DFT results

compound, functional, remark, reaction enthalpy at 298 K [kJ/mol], reaction entropy at 298 K and 1 bar [J/(mol K)]
the gas-phase reaction MoO2I2 + SiH4 → MoO2HI + SiH3I, PBE0-D3(BJ), not checked against measurements, 64.3, 27